Calculated properties

| formula | space group | system | theory | remark | classical e⁻ capture barrier (CCD curve crossing, q_initial = -3) [eV] | nonradiative electron capture barrier in the Marcus approximation, charge state -3 before capture [eV] |
|---|---|---|---|---|---|---|
| monoclinic HfO2 | P21/c | Mo dopant on a Hf site (Mo_Hf), N↑ − N↓ equivalent to 1 μB at q = -3 and 0 μB at q = -4, higher-lying local minimum at q = -3 | DD-r2SCAN | one charge is never the lowest (negative U); such barriers missed their lab check, and real ones can be far lower | 0.10 | 0.09 |